DFT results

At the DD-RSH-CAM level, the point defect B(i) in beta-silicon nitride shows a minimum B–Si interatomic distance in charge state -4 of 1.86 Å and a minimum B–Si interatomic distance in charge state -5 of 1.81 Å.